Computed values

With DFT-PBEsol, we obtain for rhombohedral CaZrO3 (calcium zirconium oxide) (space group R3c) an a of 5.625 angstrom, a lattice constant c of 14.30 angstrom, a mass per unit volume of 4.560 g/cm3 and an average nearest-neighbor distance ⟨d_NN⟩ of 2.099 angstrom. In the lab, CaZrO3 (perovskite type, Pnma) shows a density of 4.621 g/cm³ (X-ray cell volume).
Calculations on orthorhombic Li3Nb3Fe2OsSn3 (space group Imm2) with mBEEF yield a volume of 14.5 Å^3/atom.